| formula | space group | functional | remark | result |
|---|---|---|---|---|
| Ba2SrCaS4 | Imma, No. 74 | r2SCAN meta-GGA | - | energy of formation -2.41 eV per atom |
| Pb2SnTiO6 | R3m | r2SCAN meta-GGA | - | volume 13.1 Å³ per atom |
| TiVMoN3 | P3m1, No. 156 | MACE-MPA-0 (machine-learned potential) | - | volume 9.6 Å³ per atom |
| SnSb3 | Pmm2 | WC | doubtful: it includes the strain energy of another functional's geometry | energy relative to the R-3m structure 14.66 meV/atom |